First-principles data

Compound; Symmetry; Case; Method; Remark; Result; experiment
ScYN2; P-1, #2; -; GGA-PBE; -; "calculated density 5.096 g/cc; mean nearest-neighbour distance 2.307 Å; length of lattice vector a 5.781 Å; b 6.678 Å; c-axis length 6.687 Å"; -
TaAl; P4/mmm; -; GGA-PBE; -; "calculated density 10.27 g/cc; mean nearest-neighbour distance 2.833 Å; length of lattice vector a 2.833 Å; c-axis length 4.191 Å; closest interatomic contact involving aluminum 2.833 Å"; -
HfTi2WS8; P-6m2, #187; -; PBE+D3(BJ); -; "calculated density 5.245 g/cc; mean nearest-neighbour distance 2.454 Å; length of lattice vector a 3.315 Å; c-axis length 23.77 Å; average distance from the Hf site to its 6 nearest neighbors 2.509 Å"; -
V4S7Se; R3m; -; GGA-PBE; -; "calculated density 3.885 g/cc; mean nearest-neighbour distance 2.336 Å; length of lattice vector a 6.835 Å; c-axis length 16.07 Å; average distance from the V site to its 6 nearest neighbors 2.389 Å"; -
Pt2VSe6; P-3m1, #164; -; PBE+D3(BJ); -; "calculated density 8.426 g/cc; mean nearest-neighbour distance 2.518 Å; length of lattice vector a 3.680 Å; c-axis length 15.37 Å; average distance from the V site to its 6 nearest neighbors 2.546 Å"; -
CoNiBe2; Fm-3m, #225; -; GGA-PBEsol; -; "calculated density 6.636 g/cc; mean nearest-neighbour distance 2.226 Å; length of lattice vector a 5.140 Å; average distance from the Ni site to its 8 nearest neighbors 2.226 Å"; -
PbCd2S3; Cc; Cc order; GGA-PBEsol; -; "calculated density 5.426 g/cc; mean nearest-neighbour distance 2.550 Å; length of lattice vector a 7.323 Å; b 13.58 Å; c-axis length 6.925 Å; lattice parameter β (conventional cell) 110.1 deg"; -
IrAs; P63/mmc, #194; -; r²SCAN; -; "calculated density 13.38 g/cc; mean nearest-neighbour distance 2.557 Å; length of lattice vector a 3.746 Å; c-axis length 5.457 Å; average distance from the Ir site to its 8 nearest neighbors 2.600 Å"; -
In2STe2; R3m, #160; -; PBE+D3(BJ); -; "calculated density 6.338 g/cc; mean nearest-neighbour distance 2.801 Å; length of lattice vector a 4.077 Å; c-axis length 28.23 Å; mean distance between the In site and its first-shell neighbors 2.846 Å"; -
Sn5C3; Pmm2, #25; -; GGA-PBEsol; -; "calculated density 6.758 g/cc; mean nearest-neighbour distance 2.278 Å; length of lattice vector a 3.566 Å; b 8.047 Å; c-axis length 5.391 Å; mean distance between the Sn site and its first-shell neighbors 2.366 Å"; -
GaLiS2; Pmmm, #47; -; GGA-PBEsol; -; "calculated density 2.716 g/cc; mean nearest-neighbour distance 2.393 Å; length of lattice vector a 3.386 Å; b 3.837 Å; c-axis length 6.625 Å; average distance from the Ga site to its 4 nearest neighbors 2.335 Å"; GaLiS2 (Pna21): density = 2.94 g/cm³ (calculated X-ray density)
Al2YTiO6; I-42m, #121; -; GGA-PBEsol; -; "calculated density 5.008 g/cc; mean nearest-neighbour distance 1.932 Å; length of lattice vector a 5.094 Å; c-axis length 7.328 Å; average distance from the Ti site to its 12 nearest neighbors 2.573 Å"; -
Al7Au3La; R-3c, #167; -; GGA-PBE; -; "calculated density 7.368 g/cc; mean nearest-neighbour distance 2.676 Å; length of lattice vector a 8.198 Å; c-axis length 21.34 Å; average distance from the La site to its 18 nearest neighbors 3.360 Å"; -
TaScCa2O6; Pmm2, #25; -; GGA-PBE; -; "calculated density 4.930 g/cc; mean nearest-neighbour distance 2.030 Å; length of lattice vector a 3.994 Å; b 8.060 Å; c-axis length 4.207 Å; average distance from the Ca site to its 12 nearest neighbors 2.874 Å"; -
AlTi2In3O9; P-3m1, #164; -; GGA-PBE; -; "calculated density 5.841 g/cc; mean nearest-neighbour distance 2.025 Å; length of lattice vector a 5.441 Å; c-axis length 6.777 Å; average distance from the In site to its 12 nearest neighbors 2.745 Å"; -
HgAsSe2; R-3m, #166; -; r²SCAN; -; "calculated density 7.782 g/cc; mean nearest-neighbour distance 2.801 Å; length of lattice vector a 3.966 Å; c-axis length 20.38 Å; average distance from the Hg site to its 6 nearest neighbors 2.961 Å"; -
IrTa3Si4; Pm, #6; -; GGA-PBEsol; -; "calculated density 11.80 g/cc; mean nearest-neighbour distance 2.498 Å; length of lattice vector a 4.987 Å; b 4.310 Å; c-axis length 5.691 Å; lattice parameter β (conventional cell) 102.8 deg"; -
HfPt7Si8; Pm; -; r²SCAN; -; "calculated density 11.82 g/cc; mean nearest-neighbour distance 2.437 Å; length of lattice vector a 8.315 Å; b 3.604 Å; c-axis length 8.323 Å; lattice parameter β (conventional cell) 95.21 deg"; -
LaAgO2; R-3m, #166; -; GGA-PBEsol; -; "calculated density 6.120 g/cc; mean nearest-neighbour distance 2.115 Å; length of lattice vector a 3.796 Å; c-axis length 18.19 Å; average distance from the La site to its 6 nearest neighbors 2.415 Å"; -
NiCr2Se4; Fd-3m; +1.5% uniaxial strain along [001]; GGA-PBE; doubtful; "calculated density 5.795 g/cc; mean nearest-neighbour distance 2.387 Å; distance from nickel to the closest atom in its first coordination shell 2.335 Å; maximum distance from Ni to its first-shell neighbors 2.335 Å; mean transverse normal strain -0.552 %"; -
Nb3VS4Se4; P-3m1, #164; -; PBE+D3(BJ); -; "calculated density 5.630 g/cc; mean nearest-neighbour distance 2.491 Å; length of lattice vector a 3.344 Å; c-axis length 23.57 Å; average distance from the Nb site to its 6 nearest neighbors 2.508 Å"; -
InPO4; Cmmm, #65; -; r²SCAN; -; "calculated density 5.832 g/cc; mean nearest-neighbour distance 1.768 Å; length of lattice vector a 6.249 Å; b 6.658 Å; c-axis length 2.871 Å; average distance from the P site to its 6 nearest neighbors 1.761 Å"; InPO4 (orthorhombic, Cmcm): density = 4.9 g/cm³ (298 K)
PtGeSeTe; R3m, #160; -; GGA-PBEsol; -; "calculated density 9.471 g/cc; mean nearest-neighbour distance 2.689 Å; length of lattice vector a 3.939 Å; c-axis length 18.56 Å; average distance from the Pt site to its 3 nearest neighbors 2.650 Å"; -
ZnMgSe2; P63mc, #186; P3m1 order with 50% unlike pairs; GGA-PBE; -; "calculated density 4.079 g/cc; mean nearest-neighbour distance 2.509 Å"; -